Calculated properties

Q: What does r2SCAN meta-GGA give for La3MgPt in C2/m?
A: The states at the Fermi level is 0.90 per eV per atom.

Task: estimate the r²SCAN+U result for Li3FeO4 in P2/c.
Answer: electron mass (at 11° from [10−1]) 5.3 m_e, electron mass (along b) 6.1 m_e and electron mass (at 10° from [101]) 12 m_e